DFT results

Compound & Space group & Functional & Remark & Formation energy from the elements [eV/atom] \\
\hline
RuCoNiSi$_6$ & Imm2 & DFT-r2SCAN & - & -0.4 \\
PdInCl$_6$ & P$\bar{1}$ & DFT-r2SCAN & - & -0.9 \\
RuCo$_2$Ni$_2$Si$_{10}$ & R3m & DFT-HSE06 & doubtful: it includes the strain energy of another functional's geometry & -0.4 \\
LaAuSbBi & Pmm2 & MS2 & doubtful: it includes the strain energy of another functional's geometry & -0.8 \\
Pb$_4$Si$_7$C & Pm & SG4 & doubtful: it includes the strain energy of another functional's geometry & 0.4 \\
CoPt2Cu5 & I4/mmm & DFT-r2SCAN & - & 0.0 \\
PbCrF6 & R-3 & DFT-PBEsol & - & -2.5 \\
BaSrSi$_4$ & P6/mmm & WC & doubtful: it includes the strain energy of another functional's geometry & -0.4 \\